DFT results

crystal & symmetry & method & remark & bulk-to-shear modulus ratio & speed of longitudinal sound waves [km/s] & shear-wave speed cs [km/s] & Debye sound velocity vD [km/s] & θD [K] & κ_min [W/(m K)] \\
\hline
VCrMnAl & F-43m & r2SCAN & metallic, and in good metals electrons carry most of the heat & 1.14 & 6.99 & 4.44 & 4.89 & 617 & 1.6 \\
rubidium carbonate & P2₁/c & r2SCAN & - & 2.13 & 3.25 & 1.75 & 1.95 & 222 & 0.55 \\
thallium metaphosphate & P2₁/c & r2SCAN & - & 3.29 & 2.68 & 1.25 & 1.40 & 165 & 0.45 \\
Bi1 Ge3 Sr2 Zn4 & P4̄m2 & r2SCAN & metallic, and in good metals electrons carry most of the heat & 2.35 & 3.78 & 1.97 & 2.21 & 234 & 0.55 \\